1. Mg3Zr4(0001) surface (No. 176), slab thickness = 5.0 Å: HSE WF 3.79 eV